{"formula": "Ir3Si2", "sg": "P-3m1", "case": "+2% biaxial strain in the (0001) plane", "xc": "r²SCAN+rVV10", "calculated VBM–CBM gap [eV]": 0.0}
{"formula": "SnZrSe2S2", "sg": "P-4, #81", "xc": "PBEsol", "average electron effective mass [m₀]": 0.66}
{"formula": "C2H6Hg2O6S2", "sg": "C2/c, #15", "case": "at 1.5 GPa", "xc": "rVV10", "remark": "doubtful", "directional harmonic mean hole mass ⟨1/mh*⟩⁻¹ [m₀]": 2.049}
{"formula": "WGe2", "sg": "I4/mmm, #139", "case": "(110)-plane biaxial strain: +2.4%, cell clamped out of plane", "xc": "MACE-MPA-0 (machine-learned potential)", "ΔE vs. the undeformed cell [meV atom⁻¹]": 21.70, "⟨σ∥⟩ (tension positive) [GPa]": 8.600}
{"formula": "Ga2CuPt4La", "sg": "C2/m, #12", "xc": "SevenNet-l3i5 (machine-learned potential)", "frequency of the lowest Γ-point optical mode (negative values denote imaginary frequencies) [cm⁻¹]": 45.51}
{"formula": "Al6CoWMo", "sg": "P2, #3", "xc": "vdW-DF-cx", "remark": "doubtful: it includes the strain energy of another functional's geometry", "formation enthalpy [eV per atom]": -0.1}
{"formula": "Ge2MnReO6", "sg": "Fm-3m, #225", "xc": "r²SCAN-L", "remark": "doubtful", "density of states N(E) averaged over approximately EF ± 0.2 eV [states/eV per atom]": 0.333, "spin polarisation of the electronic states near the Fermi level [%]": -8.24, "largest local spin magnetic moment μ_spin [μB]": 2.716}
{"formula": "GaIn6As7", "sg": "R3, #146", "case": "cell parameters taken from In6GaP7", "xc": "r²SCAN0", "calculated lowest direct bandgap [eV]": 2.042}